Formula & Space group & System & measured & Method & Remark & Result \\
\hline
MgZnTe2 (magnesium zinc telluride) & Pmn2_1 & - & - & PET-OMAD-S+D3(BJ) (machine-learned potential) & - & V/N 29 Å³ per atom \\
BeO & P42/mnm & Br substituting for O, 1 in 32 & undoped BeO (P63mc): band gap 10.6 eV & hybrid DFT (HSE06) & - & computed largest gap near EF 8.077 eV; computed energy separation between the highest filled and lowest empty states 0.000 eV \\
La2W2O9 & P-1 & Ta substituting for W (5-fold site), 1 in 4 & - & DFT (PBEsol) & - & total magnetization of the cell 1 μ_B; largest on-site spin moment 0.372 μ_B \\
Y2TeSe & R3m & neutral Te_{Se} center, supercell size: 28 atoms & - & DFT (r2SCAN) & - & avg. 1NN radial relaxation around the defect (+ outward, − inward) 0.104 Å; maximum atomic displacement in the host lattice 0.111 Å \\
anorpiment (As2S3) & - & - & As2S3 (amorphous): optical gap 2.35 eV & HSE06+D3(BJ) & - & computed largest gap near EF 2.628 eV; computed energy separation between the highest filled and lowest empty states 2.628 eV \\
TaCs2OCl5 & I4mm & neutral v_{Cl} center (site 2 of 2), relative to the pure elements, supercell of 36 atoms & - & SOGGA11 & doubtful: it includes the strain energy of another functional's geometry & formation enthalpy 2.8 eV \\
intermetallic Pt5NiCu6 & Immm & (001) facet, 11.4 Å thick film & - & DFT (r2SCAN) & doubtful: it includes the strain energy of another functional's geometry & surface energy σ 1.8 J/m2 \\
Sr3SSe2 & P-3m1 & (11-20) surface, 4.3 Å film & - & DFT-LDA & - & electron affinity χ 1.6 eV \\
CsVSe3 (cesium vanadium selenide) & C222_1 & - & - & hybrid DFT (HSE06) & - & computed band gap Eg 0.0 eV \\
Sn4Al4Au8Sr3Ba & I4mm & - & - & DFT (r2SCAN) & - & excess enthalpy over a mechanical mixture of P4/nmm BaAu2AlSn and P4/nmm SrAu2AlSn 0.534 meV atom⁻¹ \\
intermetallic IrIn & C2/m & (010) facet, 8.9 Å thick film & - & DFT-LDA & doubtful: it includes the strain energy of another functional's geometry & surface energy σ 1.7 J/m2 \\
Sc5SiTe5 & P-1 & neutral Sc vacancy (site 2 of 3), 33-atom cell, from the pure elements & - & DFT (r2SCAN) & - & formation enthalpy 3.2 eV \\
intermetallic Zr2AgAl2 & P4/mbm & neutral v_{Zr} center, supercell size: 40 atoms & - & hybrid DFT (HSE06) & - & near-Fermi-level density of states (DOS, window half-width ≈ 0.4 eV) 0.406 states/eV per atom \\
A15 IrCr3 & - & Pb_{Ir} center, 1 out of 8 & - & r2SCAN+rVV10+SOC & - & substitution energy 2.9 eV \\
BaAgBiS3 (barium silver bismuth sulfide) & P2_1/m & (100) facet, 8.2 Å thick film & - & hybrid DFT (HSE06) & - & computed band gap Eg 0.9 eV \\
La3CrAlS7 & P63 & neutral La vacancy, 24-atom cell, from the pure elements & - & DFT (r2SCAN) & - & formation enthalpy 6.7 eV \\